Relaxed structures from a DFT study of Mg at the Σ27 (115)[1-10] symmetric tilt grain boundary in fcc Cu

They can include metastable forms and reference structures, such as a clean host or a free molecule. Learned potentials proposed many of the starting structures, and made any amorphous part.

A periodic cell (Cu215Mg), relaxed in r2SCAN with the first 30 atoms held:
216
Lattice="7.5851 0 0 0 13.1378 0 0 0 24.9664" pbc="T T T"
Cu 0 7.559 0.283
Cu 2.528 7.559 0.283
Cu 5.057 7.559 0.283
Cu 1.264 2.945 0.716
Cu 3.793 2.945 0.716
Cu 6.321 2.945 0.716
Cu 1.264 5.498 1.005
Cu 3.793 5.498 1.005
Cu 6.321 5.498 1.005
Cu 0 10.713 0.956
Cu 2.528 10.713 0.956
Cu 5.057 10.713 0.956
Cu 1.264 12.79 1.396
Cu 3.793 12.79 1.396
Cu 6.321 12.79 1.396
Cu 1.264 6.221 23.57
Cu 3.793 6.221 23.57
Cu 6.321 6.221 23.57
Cu 0 4.144 24.01
Cu 2.528 4.144 24.01
Cu 5.057 4.144 24.01
Cu 1.264 12.067 23.961
Cu 3.793 12.067 23.961
Cu 6.321 12.067 23.961
Cu 1.264 9.514 24.25
Cu 3.793 9.514 24.25
Cu 6.321 9.514 24.25
Cu 0 0.99 24.683
Cu 2.528 0.99 24.683
Cu 5.057 0.99 24.683
Cu 1.262 8.715 2.038
Cu 3.79 8.714 2.038
Cu 6.318 8.714 2.038
Cu 0.003 1.588 2.286
Cu 2.53 1.588 2.285
Cu 5.06 1.588 2.285
Cu 2.525 4.088 2.631
Cu 5.055 4.088 2.632
Cu 7.583 4.087 2.632
Cu 2.522 6.68 3.009
Cu 5.05 6.681 3.009
Cu 7.579 6.678 3.009
Cu 1.262 10.967 3.083
Cu 3.791 10.966 3.078
Cu 6.319 10.967 3.083
Cu 1.264 0.124 3.814
Cu 3.793 0.124 3.809
Cu 6.323 0.124 3.814
Cu 1.261 2.537 4.229
Cu 3.789 2.539 4.225
Cu 6.318 2.537 4.229
Cu 2.523 9.144 4.183
Cu 5.048 9.144 4.182
Cu 7.578 9.141 4.179
Cu 1.256 4.978 4.598
Cu 3.784 4.982 4.595
Cu 6.312 4.978 4.598
Cu 2.53 11.612 5.147
Cu 5.046 11.612 5.146
Cu 1.251 7.339 5.245
Cu 3.778 7.341 5.248
Cu 6.305 7.339 5.244
Cu 7.581 11.611 5.151
Cu 2.528 0.894 5.802
Cu 5.045 0.894 5.802
Cu 7.579 0.891 5.812
Cu 2.521 3.288 6.224
Cu 5.041 3.288 6.224
Cu 7.574 3.285 6.226
Cu 1.255 9.858 6.257
Cu 3.781 9.867 6.274
Cu 6.306 9.858 6.257
Cu 2.513 5.673 6.663
Cu 5.038 5.672 6.663
Cu 7.568 5.672 6.661
Cu 1.269 12.35 7.212
Cu 3.784 12.356 7.241
Cu 6.298 12.35 7.211
Cu 2.509 8.091 7.336
Cu 5.037 8.09 7.337
Cu 7.566 8.082 7.33
Cu 1.266 1.608 7.847
Cu 6.294 1.609 7.847
Cu 3.78 1.576 7.873
Cu 1.245 4.032 8.227
Cu 3.773 4.015 8.233
Cu 6.301 4.032 8.228
Cu 7.569 10.531 8.337
Cu 2.504 10.575 8.365
Cu 5.048 10.574 8.366
Cu 1.241 6.434 8.662
Cu 3.768 6.434 8.663
Cu 6.295 6.434 8.662
Cu 1.244 8.703 9.429
Cu 3.77 8.72 9.428
Cu 6.297 8.704 9.428
Cu 2.563 12.999 9.511
Cu 4.997 13 9.512
Mg 7.572 13.01 9.536
Cu 2.501 2.463 9.836
Cu 5.047 2.463 9.837
Cu 7.568 2.529 9.849
Cu 2.502 4.958 10.174
Cu 5.029 4.959 10.174
Cu 7.558 4.985 10.181
Cu 1.26 10.887 10.55
Cu 3.774 10.938 10.525
Cu 6.289 10.888 10.549
Cu 1.247 6.871 11.105
Cu 3.77 6.868 11.098
Cu 6.292 6.872 11.105
Cu 3.777 1.112 11.5
Cu 1.263 1.163 11.561
Cu 6.292 1.161 11.56
Cu 2.511 8.918 11.587
Cu 5.026 8.919 11.586
Cu 7.561 8.917 11.585
Cu 3.765 3.626 11.755
Cu 1.237 3.657 11.773
Cu 6.294 3.656 11.772
Cu 2.501 12.205 12.204
Cu 5.047 12.205 12.205
Cu 7.567 12.193 12.235
Cu 2.512 5.564 12.796
Cu 5.031 5.564 12.796
Cu 7.564 5.574 12.8
Cu 1.239 10.211 13.193
Cu 3.766 10.226 13.185
Cu 6.294 10.212 13.193
Cu 2.505 2.511 13.49
Cu 5.028 2.509 13.489
Cu 7.559 2.506 13.488
Cu 1.249 7.628 13.522
Cu 3.776 7.628 13.521
Cu 6.302 7.628 13.522
Cu 1.243 0.407 13.911
Cu 3.771 0.407 13.888
Cu 6.299 0.406 13.911
Cu 1.245 4.478 14.586
Cu 3.773 4.479 14.592
Cu 6.301 4.477 14.586
Cu 2.5 11.584 14.761
Cu 5.029 11.584 14.762
Cu 7.557 11.579 14.771
Cu 2.512 9.086 15.115
Cu 5.038 9.086 15.116
Cu 7.567 9.082 15.118
Cu 2.514 6.507 15.528
Cu 5.043 6.507 15.528
Cu 7.571 6.505 15.527
Cu 1.241 2.203 15.609
Cu 3.769 2.2 15.608
Cu 6.297 2.203 15.609
Cu 1.234 13.034 16.312
Cu 3.762 13.036 16.305
Cu 6.291 13.034 16.313
Cu 2.512 4.019 16.709
Cu 5.04 4.019 16.709
Cu 7.568 4.02 16.707
Cu 1.246 10.629 16.719
Cu 3.772 10.631 16.717
Cu 6.3 10.629 16.719
Cu 1.254 8.201 17.096
Cu 3.781 8.202 17.096
Cu 6.309 8.201 17.096
Cu 2.507 1.526 17.673
Cu 5.034 1.526 17.673
Cu 7.563 1.526 17.673
Cu 1.256 5.838 17.734
Cu 3.784 5.839 17.734
Cu 6.313 5.838 17.734
Cu 2.508 12.255 18.307
Cu 5.035 12.255 18.307
Cu 7.564 12.254 18.308
Cu 2.518 9.874 18.728
Cu 5.045 9.874 18.728
Cu 7.574 9.873 18.727
Cu 1.252 3.288 18.757
Cu 3.78 3.289 18.758
Cu 6.309 3.288 18.757
Cu 2.525 7.491 19.158
Cu 5.053 7.491 19.159
Cu 7.582 7.491 19.158
Cu 1.248 0.769 19.748
Cu 3.776 0.769 19.748
Cu 6.305 0.769 19.748
Cu 2.525 5.07 19.802
Cu 5.054 5.07 19.802
Cu 7.582 5.07 19.803
Cu 1.254 11.55 20.371
Cu 6.31 11.55 20.371
Cu 3.781 11.55 20.371
Cu 1.261 9.117 20.732
Cu 3.789 9.117 20.733
Cu 6.318 9.117 20.732
Cu 2.521 2.572 20.811
Cu 5.049 2.572 20.811
Cu 7.577 2.572 20.811
Cu 1.269 6.706 21.15
Cu 3.798 6.706 21.15
Cu 6.326 6.706 21.15
Cu 1.263 4.41 21.878
Cu 3.791 4.41 21.878
Cu 6.319 4.41 21.878
Cu 2.52 0.11 21.973
Cu 5.049 0.109 21.973
Cu 7.577 0.11 21.973
Cu 2.525 10.657 22.335
Cu 5.053 10.657 22.335
Cu 7.581 10.657 22.335
Cu 0.004 8.161 22.679
Cu 2.532 8.161 22.679
Cu 5.061 8.161 22.679
Cu 1.261 2.152 22.94
Cu 3.789 2.152 22.94
Cu 6.318 2.152 22.939

A periodic cell (Cu215Mg), relaxed in r2SCAN with the first 30 atoms held:
216
Lattice="7.5851 0 0 0 13.1378 0 0 0 24.9664" pbc="T T T"
Cu 0 7.559 0.283
Cu 2.528 7.559 0.283
Cu 5.057 7.559 0.283
Cu 1.264 2.945 0.716
Cu 3.793 2.945 0.716
Cu 6.321 2.945 0.716
Cu 1.264 5.498 1.005
Cu 3.793 5.498 1.005
Cu 6.321 5.498 1.005
Cu 0 10.713 0.956
Cu 2.528 10.713 0.956
Cu 5.057 10.713 0.956
Cu 1.264 12.79 1.396
Cu 3.793 12.79 1.396
Cu 6.321 12.79 1.396
Cu 1.264 6.221 23.57
Cu 3.793 6.221 23.57
Cu 6.321 6.221 23.57
Cu 0 4.144 24.01
Cu 2.528 4.144 24.01
Cu 5.057 4.144 24.01
Cu 1.264 12.067 23.961
Cu 3.793 12.067 23.961
Cu 6.321 12.067 23.961
Cu 1.264 9.514 24.25
Cu 3.793 9.514 24.25
Cu 6.321 9.514 24.25
Cu 0 0.99 24.683
Cu 2.528 0.99 24.683
Cu 5.057 0.99 24.683
Cu 1.262 8.723 2.02
Cu 3.79 8.723 2.02
Cu 6.318 8.723 2.02
Cu 0.003 1.598 2.284
Cu 2.531 1.598 2.284
Cu 5.06 1.598 2.285
Cu 2.526 4.1 2.634
Cu 5.055 4.1 2.635
Cu 7.584 4.1 2.635
Cu 2.522 6.688 3
Cu 5.051 6.689 3
Cu 7.58 6.688 3
Cu 1.263 10.977 3.079
Cu 3.791 10.976 3.078
Cu 6.321 10.976 3.078
Cu 1.266 0.141 3.805
Cu 3.793 0.141 3.803
Cu 6.323 0.141 3.804
Cu 2.522 9.14 4.145
Cu 5.051 9.14 4.145
Cu 7.579 9.14 4.145
Cu 1.262 2.564 4.227
Cu 3.789 2.564 4.226
Cu 6.32 2.564 4.226
Cu 1.257 5 4.607
Cu 3.785 5.001 4.606
Cu 6.315 5.001 4.606
Cu 2.525 11.636 5.136
Cu 5.053 11.633 5.129
Cu 7.582 11.636 5.136
Cu 1.252 7.355 5.239
Cu 3.779 7.355 5.238
Cu 6.309 7.356 5.238
Cu 2.522 0.94 5.78
Cu 5.051 0.94 5.773
Cu 7.581 0.941 5.78
Cu 2.517 3.331 6.235
Cu 5.047 3.333 6.229
Cu 7.577 3.331 6.235
Cu 1.254 9.86 6.199
Cu 3.783 9.861 6.2
Cu 6.31 9.861 6.2
Cu 2.512 5.712 6.685
Cu 5.041 5.715 6.679
Cu 7.57 5.712 6.685
Cu 1.256 12.41 7.174
Cu 3.79 12.408 7.167
Cu 6.307 12.408 7.166
Cu 2.51 8.119 7.323
Cu 5.039 8.119 7.322
Cu 7.568 8.119 7.323
Cu 1.25 1.655 7.84
Cu 3.784 1.66 7.818
Cu 6.303 1.659 7.818
Cu 3.781 4.092 8.248
Cu 6.296 4.091 8.248
Cu 2.514 10.607 8.247
Cu 7.571 10.607 8.247
Cu 1.246 4.089 8.257
Cu 5.042 10.608 8.251
Cu 1.241 6.498 8.696
Cu 3.772 6.496 8.695
Cu 6.295 6.496 8.695
Cu 2.537 13.081 9.302
Cu 5.042 13.088 9.337
Cu 7.546 13.08 9.303
Cu 1.244 8.812 9.39
Cu 3.771 8.809 9.387
Cu 6.302 8.808 9.388
Cu 2.532 2.521 9.806
Cu 5.039 2.489 9.823
Cu 7.546 2.521 9.806
Cu 2.507 5.033 10.222
Cu 5.031 5.018 10.226
Cu 7.555 5.033 10.222
Cu 1.246 11.139 10.363
Cu 3.773 11.124 10.36
Cu 6.306 11.123 10.361
Cu 1.246 7.015 11.119
Cu 3.776 7.015 11.116
Cu 6.3 7.015 11.116
Cu 3.819 0.938 11.404
Cu 6.261 0.941 11.407
Mg 1.247 0.956 11.448
Cu 2.506 9.144 11.494
Cu 5.034 9.142 11.489
Cu 7.563 9.144 11.494
Cu 3.76 3.561 11.738
Cu 6.303 3.563 11.738
Cu 1.24 3.629 11.755
Cu 2.526 11.957 12.298
Cu 5.038 11.999 12.267
Cu 7.55 11.958 12.298
Cu 5.04 5.545 12.72
Cu 2.518 5.563 12.734
Cu 7.561 5.564 12.734
Cu 1.24 10.066 13.329
Cu 3.776 10.062 13.327
Cu 6.288 10.063 13.326
Cu 5.033 2.404 13.426
Cu 2.504 2.434 13.462
Cu 7.563 2.431 13.46
Cu 1.25 7.57 13.549
Cu 3.782 7.568 13.549
Cu 6.302 7.569 13.548
Cu 3.763 0.327 13.848
Cu 6.313 0.327 13.85
Cu 1.247 0.309 13.932
Cu 1.247 4.43 14.509
Cu 3.781 4.426 14.508
Cu 6.299 4.426 14.508
Cu 2.506 11.511 14.818
Cu 5.031 11.53 14.8
Cu 7.557 11.512 14.817
Cu 2.513 8.986 15.198
Cu 5.04 8.991 15.203
Cu 7.566 8.986 15.198
Cu 2.517 6.427 15.546
Cu 5.045 6.431 15.55
Cu 7.572 6.427 15.546
Cu 1.242 2.154 15.579
Cu 3.776 2.154 15.563
Cu 6.293 2.154 15.563
Cu 1.238 12.991 16.334
Cu 3.765 13.003 16.299
Cu 6.295 13.003 16.3
Cu 2.516 3.987 16.65
Cu 5.042 3.988 16.652
Cu 7.568 3.987 16.65
Cu 1.246 10.576 16.755
Cu 3.777 10.584 16.751
Cu 6.301 10.584 16.751
Cu 1.253 8.137 17.148
Cu 3.781 8.142 17.151
Cu 6.311 8.142 17.151
Cu 5.037 1.507 17.648
Cu 2.512 1.507 17.65
Cu 7.562 1.507 17.651
Cu 1.258 5.774 17.756
Cu 3.786 5.778 17.756
Cu 6.314 5.778 17.756
Cu 2.515 12.227 18.311
Cu 5.038 12.232 18.303
Cu 7.562 12.227 18.311
Cu 1.254 3.275 18.723
Cu 3.783 3.276 18.726
Cu 6.31 3.276 18.726
Cu 2.519 9.841 18.753
Cu 5.047 9.845 18.753
Cu 7.575 9.84 18.753
Cu 2.525 7.449 19.186
Cu 7.583 7.449 19.187
Cu 5.054 7.452 19.187
Cu 1.25 0.755 19.73
Cu 3.779 0.756 19.732
Cu 6.306 0.756 19.732
Cu 2.526 5.033 19.823
Cu 5.055 5.035 19.824
Cu 7.583 5.033 19.823
Cu 1.255 11.535 20.37
Cu 3.784 11.536 20.372
Cu 6.31 11.536 20.372
Cu 1.262 9.097 20.748
Cu 3.79 9.098 20.748
Cu 6.319 9.098 20.749
Cu 2.522 2.56 20.794
Cu 5.05 2.561 20.795
Cu 7.579 2.56 20.794
Cu 1.27 6.682 21.167
Cu 3.798 6.683 21.166
Cu 6.327 6.683 21.166
Cu 1.264 4.388 21.889
Cu 3.792 4.389 21.889
Cu 6.321 4.389 21.889
Cu 2.521 0.101 21.962
Cu 5.05 0.101 21.963
Cu 7.578 0.101 21.962
Cu 2.525 10.653 22.337
Cu 5.054 10.652 22.338
Cu 7.582 10.653 22.337
Cu 0.004 8.155 22.686
Cu 2.532 8.155 22.686
Cu 5.061 8.155 22.686
Cu 1.262 2.139 22.932
Cu 3.79 2.139 22.932
Cu 6.319 2.139 22.932

A periodic cell (Cu215Mg), relaxed in r2SCAN with the first 30 atoms held:
216
Lattice="7.5851 0 0 0 13.1378 0 0 0 24.9664" pbc="T T T"
Cu 0 7.559 0.283
Cu 2.528 7.559 0.283
Cu 5.057 7.559 0.283
Cu 1.264 2.945 0.716
Cu 3.793 2.945 0.716
Cu 6.321 2.945 0.716
Cu 1.264 5.498 1.005
Cu 3.793 5.498 1.005
Cu 6.321 5.498 1.005
Cu 0 10.713 0.956
Cu 2.528 10.713 0.956
Cu 5.057 10.713 0.956
Cu 1.264 12.79 1.396
Cu 3.793 12.79 1.396
Cu 6.321 12.79 1.396
Cu 1.264 6.221 23.57
Cu 3.793 6.221 23.57
Cu 6.321 6.221 23.57
Cu 0 4.144 24.01
Cu 2.528 4.144 24.01
Cu 5.057 4.144 24.01
Cu 1.264 12.067 23.961
Cu 3.793 12.067 23.961
Cu 6.321 12.067 23.961
Cu 1.264 9.514 24.25
Cu 3.793 9.514 24.25
Cu 6.321 9.514 24.25
Cu 0 0.99 24.683
Cu 2.528 0.99 24.683
Cu 5.057 0.99 24.683
Cu 1.262 8.72 2.026
Cu 3.789 8.721 2.023
Cu 6.32 8.721 2.023
Cu 0.003 1.589 2.285
Cu 2.531 1.589 2.285
Cu 5.06 1.589 2.286
Cu 2.526 4.088 2.631
Cu 5.055 4.089 2.631
Cu 7.583 4.088 2.631
Cu 2.523 6.68 3
Cu 5.051 6.681 3.001
Cu 7.58 6.68 3.001
Cu 1.263 10.971 3.09
Cu 3.79 10.972 3.089
Cu 6.321 10.972 3.089
Cu 1.266 0.126 3.815
Cu 3.792 0.128 3.815
Cu 6.325 0.128 3.815
Cu 5.051 9.13 4.147
Cu 1.262 2.538 4.229
Cu 3.789 2.542 4.229
Cu 6.319 2.542 4.229
Cu 2.522 9.132 4.156
Cu 7.579 9.132 4.156
Cu 1.257 4.976 4.597
Cu 3.786 4.982 4.597
Cu 6.314 4.982 4.596
Cu 1.252 7.334 5.235
Cu 3.782 7.339 5.239
Cu 6.306 7.339 5.239
Cu 2.523 11.624 5.17
Cu 5.053 11.628 5.162
Cu 7.583 11.624 5.17
Cu 2.521 0.899 5.809
Cu 5.052 0.908 5.802
Cu 7.583 0.899 5.809
Cu 2.518 3.29 6.229
Cu 5.047 3.301 6.225
Cu 7.575 3.29 6.229
Cu 1.254 9.837 6.215
Cu 3.79 9.839 6.208
Cu 6.302 9.839 6.208
Cu 2.515 5.675 6.662
Cu 5.041 5.684 6.669
Cu 7.567 5.675 6.661
Cu 3.788 12.379 7.24
Cu 6.308 12.38 7.24
Cu 2.513 8.085 7.321
Cu 5.039 8.098 7.34
Cu 7.564 8.085 7.321
Cu 1.255 12.368 7.266
Cu 1.252 1.605 7.863
Cu 3.786 1.615 7.853
Cu 6.303 1.616 7.853
Cu 1.246 4.028 8.233
Cu 3.774 4.041 8.233
Cu 6.303 4.042 8.233
Cu 2.535 10.537 8.262
Cu 7.548 10.538 8.262
Cu 5.042 10.564 8.305
Cu 1.242 6.423 8.655
Cu 3.769 6.452 8.671
Cu 6.3 6.453 8.671
Cu 1.242 8.694 9.402
Cu 3.762 8.747 9.43
Cu 6.308 8.747 9.43
Cu 2.551 13.093 9.437
Cu 7.536 13.093 9.436
Cu 5.044 13.042 9.469
Cu 2.512 2.487 9.835
Cu 5.04 2.479 9.832
Cu 7.567 2.487 9.836
Cu 2.504 4.972 10.184
Cu 5.032 4.971 10.18
Cu 7.56 4.973 10.185
Mg 1.248 11.016 10.469
Cu 3.809 11.006 10.471
Cu 6.272 11.007 10.471
Cu 1.244 6.886 11.094
Cu 3.781 6.89 11.098
Cu 6.292 6.891 11.098
Cu 1.249 1.047 11.459
Cu 3.779 1.089 11.488
Cu 6.304 1.089 11.488
Cu 2.514 8.923 11.588
Cu 7.555 8.925 11.588
Cu 5.035 8.971 11.559
Cu 1.239 3.607 11.748
Cu 3.768 3.617 11.748
Cu 6.296 3.617 11.748
Cu 5.041 12.18 12.237
Cu 2.548 12.194 12.282
Cu 7.534 12.192 12.284
Cu 2.511 5.553 12.77
Cu 5.039 5.551 12.773
Cu 7.567 5.553 12.77
Cu 1.241 10.2 13.218
Cu 3.767 10.199 13.206
Cu 6.299 10.199 13.207
Cu 2.505 2.489 13.468
Cu 5.033 2.501 13.472
Cu 7.561 2.489 13.468
Cu 1.25 7.614 13.52
Cu 3.783 7.614 13.52
Cu 6.303 7.614 13.521
Cu 1.247 0.408 13.899
Cu 3.788 0.417 13.913
Cu 6.291 0.416 13.913
Cu 1.247 4.47 14.565
Cu 3.775 4.473 14.569
Cu 6.304 4.474 14.569
Cu 2.505 11.58 14.779
Cu 5.031 11.579 14.771
Cu 7.558 11.58 14.78
Cu 2.515 9.07 15.124
Cu 5.041 9.073 15.123
Cu 7.568 9.07 15.125
Cu 2.517 6.495 15.527
Cu 5.045 6.496 15.531
Cu 7.573 6.496 15.528
Cu 1.242 2.203 15.598
Cu 3.77 2.207 15.603
Cu 6.299 2.207 15.603
Cu 1.237 13.037 16.311
Cu 3.765 13.037 16.314
Cu 6.293 13.037 16.314
Cu 2.513 4.024 16.695
Cu 5.042 4.024 16.696
Cu 7.572 4.024 16.695
Cu 1.246 10.625 16.723
Cu 3.776 10.626 16.723
Cu 6.302 10.625 16.723
Cu 1.255 8.196 17.1
Cu 3.783 8.196 17.102
Cu 6.311 8.195 17.102
Cu 2.508 1.53 17.669
Cu 5.037 1.53 17.669
Cu 7.566 1.53 17.669
Cu 1.258 5.835 17.739
Cu 3.786 5.834 17.739
Cu 6.315 5.834 17.739
Cu 2.509 12.255 18.307
Cu 5.038 12.254 18.307
Cu 7.567 12.255 18.307
Cu 1.254 3.294 18.749
Cu 3.782 3.293 18.749
Cu 6.311 3.293 18.749
Cu 2.519 9.873 18.731
Cu 5.047 9.873 18.731
Cu 7.575 9.873 18.731
Cu 2.527 7.489 19.162
Cu 5.055 7.489 19.163
Cu 7.584 7.49 19.162
Cu 1.25 0.77 19.744
Cu 3.778 0.77 19.744
Cu 6.307 0.77 19.744
Cu 2.527 5.068 19.807
Cu 5.055 5.068 19.807
Cu 7.584 5.069 19.807
Cu 1.254 11.551 20.37
Cu 3.783 11.551 20.37
Cu 6.311 11.551 20.37
Cu 1.262 9.117 20.735
Cu 3.79 9.116 20.735
Cu 6.319 9.116 20.735
Cu 2.522 2.574 20.806
Cu 5.05 2.574 20.806
Cu 7.579 2.574 20.806
Cu 1.27 6.705 21.153
Cu 3.799 6.705 21.153
Cu 6.328 6.705 21.153
Cu 1.264 4.408 21.88
Cu 3.792 4.408 21.88
Cu 6.321 4.408 21.88
Cu 2.522 0.11 21.97
Cu 5.05 0.11 21.971
Cu 7.578 0.11 21.97
Cu 2.525 10.658 22.335
Cu 5.054 10.657 22.335
Cu 7.582 10.658 22.335
Cu 0.004 8.161 22.68
Cu 2.533 8.161 22.68
Cu 5.061 8.161 22.68
Cu 1.262 2.151 22.937
Cu 3.79 2.151 22.937
Cu 6.319 2.151 22.937

A periodic cell (Cu215Mg), relaxed in r2SCAN with the first 30 atoms held:
216
Lattice="7.5851 0 0 0 13.1378 0 0 0 24.9664" pbc="T T T"
Cu 0 7.559 0.283
Cu 2.528 7.559 0.283
Cu 5.057 7.559 0.283
Cu 1.264 2.945 0.716
Cu 3.793 2.945 0.716
Cu 6.321 2.945 0.716
Cu 1.264 5.498 1.005
Cu 3.793 5.498 1.005
Cu 6.321 5.498 1.005
Cu 0 10.713 0.956
Cu 2.528 10.713 0.956
Cu 5.057 10.713 0.956
Cu 1.264 12.79 1.396
Cu 3.793 12.79 1.396
Cu 6.321 12.79 1.396
Cu 1.264 6.221 23.57
Cu 3.793 6.221 23.57
Cu 6.321 6.221 23.57
Cu 0 4.144 24.01
Cu 2.528 4.144 24.01
Cu 5.057 4.144 24.01
Cu 1.264 12.067 23.961
Cu 3.793 12.067 23.961
Cu 6.321 12.067 23.961
Cu 1.264 9.514 24.25
Cu 3.793 9.514 24.25
Cu 6.321 9.514 24.25
Cu 0 0.99 24.683
Cu 2.528 0.99 24.683
Cu 5.057 0.99 24.683
Cu 1.261 8.726 2.015
Cu 3.79 8.726 2.015
Cu 6.319 8.726 2.015
Cu 0.003 1.592 2.288
Cu 2.531 1.592 2.288
Cu 5.06 1.592 2.288
Cu 2.526 4.089 2.632
Cu 5.055 4.089 2.632
Cu 7.583 4.089 2.631
Cu 2.522 6.681 2.991
Cu 5.05 6.681 2.991
Cu 7.579 6.681 2.991
Cu 1.263 10.979 3.094
Cu 3.791 10.978 3.094
Cu 6.319 10.979 3.094
Cu 1.265 0.136 3.82
Cu 3.794 0.137 3.82
Cu 6.323 0.136 3.82
Cu 2.521 9.128 4.134
Cu 5.052 9.128 4.133
Cu 7.579 9.13 4.136
Cu 1.261 2.548 4.236
Cu 3.79 2.548 4.236
Cu 6.319 2.548 4.236
Cu 1.257 4.981 4.597
Cu 3.785 4.982 4.597
Cu 6.314 4.981 4.597
Cu 1.251 7.336 5.219
Cu 3.779 7.337 5.22
Cu 6.308 7.336 5.219
Cu 2.525 11.642 5.175
Cu 5.053 11.642 5.175
Cu 7.581 11.641 5.174
Cu 2.523 0.921 5.814
Cu 5.052 0.922 5.814
Cu 7.58 0.919 5.816
Cu 2.517 3.307 6.241
Cu 5.046 3.307 6.241
Cu 7.575 3.305 6.242
Cu 1.253 9.838 6.182
Cu 3.782 9.834 6.171
Cu 6.311 9.838 6.182
Cu 2.512 5.688 6.664
Cu 5.041 5.688 6.664
Cu 7.569 5.686 6.664
Cu 2.51 8.092 7.3
Cu 5.038 8.092 7.3
Cu 7.567 8.091 7.298
Cu 1.257 12.405 7.251
Cu 3.784 12.412 7.252
Cu 6.311 12.405 7.251
Cu 1.251 1.634 7.875
Cu 3.779 1.636 7.874
Cu 6.307 1.634 7.875
Cu 3.774 4.07 8.247
Cu 2.523 10.555 8.214
Cu 5.032 10.555 8.213
Cu 7.57 10.558 8.228
Cu 1.244 4.063 8.252
Cu 6.303 4.063 8.252
Cu 1.24 6.465 8.667
Cu 3.769 6.47 8.669
Cu 6.298 6.464 8.667
Cu 1.242 8.753 9.37
Cu 3.772 8.766 9.375
Cu 6.3 8.753 9.369
Cu 2.51 13.092 9.47
Cu 5.045 13.092 9.472
Cu 7.569 13.086 9.451
Cu 2.514 2.53 9.843
Cu 5.034 2.53 9.843
Cu 7.566 2.519 9.855
Cu 2.502 5.026 10.208
Cu 5.031 5.027 10.208
Cu 7.559 5.025 10.208
Cu 1.285 11.022 10.306
Cu 6.264 11.02 10.307
Cu 3.775 11.046 10.354
Cu 1.241 6.983 11.1
Cu 3.771 6.981 11.095
Cu 6.303 6.983 11.1
Cu 1.28 1.139 11.492
Cu 3.775 1.086 11.473
Cu 6.271 1.138 11.492
Cu 2.505 9.081 11.498
Cu 5.034 9.081 11.499
Cu 7.562 9.105 11.496
Cu 3.767 3.646 11.764
Cu 1.238 3.661 11.775
Cu 6.296 3.662 11.775
Cu 2.537 12.117 12.184
Cu 5.01 12.118 12.184
Mg 7.566 12.112 12.163
Cu 2.514 5.605 12.76
Cu 5.035 5.606 12.76
Cu 7.567 5.606 12.759
Cu 3.767 10.174 13.242
Cu 1.259 10.123 13.28
Cu 6.276 10.124 13.279
Cu 7.561 2.431 13.436
Cu 2.507 2.464 13.449
Cu 5.029 2.463 13.449
Cu 1.25 7.63 13.519
Cu 6.308 7.631 13.518
Cu 3.779 7.655 13.502
Cu 1.276 0.379 13.902
Cu 3.773 0.366 13.864
Cu 6.271 0.378 13.903
Cu 1.245 4.447 14.517
Cu 6.306 4.447 14.517
Cu 3.776 4.452 14.522
Cu 2.5 11.562 14.775
Cu 5.033 11.562 14.776
Cu 7.56 11.553 14.803
Cu 2.52 9.045 15.165
Cu 5.033 9.045 15.165
Cu 7.568 9.042 15.164
Cu 2.517 6.474 15.513
Cu 5.045 6.474 15.514
Cu 7.573 6.469 15.519
Cu 1.239 2.192 15.582
Cu 3.77 2.184 15.574
Cu 6.302 2.192 15.582
Cu 1.237 13.026 16.311
Cu 3.765 13.027 16.298
Cu 6.294 13.026 16.312
Cu 2.514 4.018 16.659
Cu 5.042 4.018 16.659
Cu 7.57 4.021 16.661
Cu 1.251 10.612 16.738
Cu 3.775 10.618 16.733
Cu 6.298 10.612 16.738
Cu 1.255 8.173 17.119
Cu 3.782 8.177 17.125
Cu 6.31 8.174 17.119
Cu 2.51 1.527 17.653
Cu 5.036 1.527 17.653
Cu 7.566 1.526 17.657
Cu 1.259 5.814 17.739
Cu 3.786 5.815 17.736
Cu 6.314 5.814 17.74
Cu 7.567 12.247 18.306
Cu 2.512 12.251 18.304
Cu 5.037 12.25 18.304
Cu 1.254 3.295 18.726
Cu 3.782 3.295 18.726
Cu 6.31 3.295 18.726
Cu 2.52 9.865 18.74
Cu 5.045 9.864 18.74
Cu 7.575 9.862 18.737
Cu 2.526 7.475 19.171
Cu 5.055 7.475 19.171
Cu 7.583 7.474 19.17
Cu 1.25 0.769 19.734
Cu 3.778 0.77 19.734
Cu 6.306 0.769 19.734
Cu 2.527 5.058 19.81
Cu 5.055 5.058 19.811
Cu 7.584 5.057 19.811
Cu 1.255 11.548 20.369
Cu 3.783 11.549 20.369
Cu 6.311 11.548 20.369
Cu 1.262 9.111 20.739
Cu 3.79 9.111 20.74
Cu 6.319 9.111 20.738
Cu 2.522 2.575 20.793
Cu 5.051 2.575 20.794
Cu 7.579 2.574 20.793
Cu 1.271 6.697 21.157
Cu 3.799 6.697 21.157
Cu 6.328 6.697 21.157
Cu 1.264 4.402 21.882
Cu 3.792 4.402 21.882
Cu 6.321 4.402 21.882
Cu 2.521 0.109 21.964
Cu 5.05 0.109 21.964
Cu 7.578 0.108 21.964
Cu 2.525 10.657 22.335
Cu 5.054 10.657 22.335
Cu 7.582 10.657 22.334
Cu 0.004 8.159 22.681
Cu 2.532 8.16 22.682
Cu 5.062 8.16 22.681
Cu 1.262 2.147 22.931
Cu 3.79 2.147 22.931
Cu 6.319 2.147 22.931
